Calculated properties

According to HSE06, Pd2Cd (C2/m) has a computed band gap of 0.00 eV.